Task: estimate the optB88-vdW//rev-vdW-DF2 result for the decomposition of surface-bound BHI to surface-bound BH and iodine adatom on Mo(110) (remark: the same calculation in rev-vdW-DF2 missed its lab check; no saddle, as the path falls straight to the products).
Answer: energy of the highest point on the proposed path relative to the adsorbed reactant 0.00 eV